First-principles data

LaIrCo2 (R-3m), at the lattice parameters of LaFeCo2; r²SCAN; wavenumber of the lowest-lying optical phonon at the Brillouin zone centre (negative if imaginary) 48.35 cm^-1